Calculated properties

compound, symmetry, theory, enthalpy of mixing ΔH_mix from the P-43m end members Zn4SeS3 and Zn4S3O [meV atom⁻¹], hole conductivity effective mass (directional harmonic mean) [mₑ]
Zn8SeS6O, F-43m, DFT (PBEsol), 22.39, 0.302